DFT results

Compound  Symmetry  Case  Theory  Remark  Result
MAX-phase AlNTi2  -  under biaxial strain of +1% in the (0001) plane  DFT-HSE06  without LO-TO splitting  maximum zone-center phonon frequency (no LO-TO splitting) 602 cm-1
AlS4W  Cmmm  -  DFT-PBEsol  -  distance from S to its farthest first-shell neighbor 2.494 angstrom
Al2Co3Tl  P4/mmm  at the lattice parameters of Co3GeAl2  DFT-r2SCAN  -  mean distance to the closest neighbouring atom 2.426 angstrom; ⟨d⟩ from the Tl site to its 8 NNs 2.615 angstrom
1T-NbSe2  P-3m1  +5.4% shear strain between [11-20] and [0001]  rVV10  -  density of states within about 0.2 eV of the Fermi energy 0.648 states/eV per atom; mean carrier speed at the Fermi energy 4.273 10⁵ m/s; elastic strain energy 3.022 meV per atom; shear stress τ 0.777 GPa
KRhSe2  R-3m  -  DFT-r2SCAN  -  me* 0.34 mₑ
MgPt2Ni  C2/m  -  DFT-PBEsol  -  cell volume per atom 13.9 Å³/atom
Co3NiPd2Pt6  P-1  -  EAM (force field)  -  bulk modulus B0 253 GPa
ordered Sn0.1Ge0.3Si0.6  R3m  -  DFT-r2SCAN  -  lowest optical phonon frequency at Γ (imaginary shown as negative) 51.39 cm-1
ClCsF6  R-3  -  DFT-PBEsol  -  lowest optical phonon frequency at Γ (imaginary shown as negative) 36.58 cm-1
ScCuOSe  P4/nmm  -  DFT (LDA)  doubtful: it includes the strain energy of another functional's geometry  formation energy -2.00 eV per atom
In3IrLa  I4mm  -  N12  -  calculated bandgap 0.00 eV
AgCdO4P  I-4  -  DFT-PBEsol  -  cell volume per atom 15.6 Å³/atom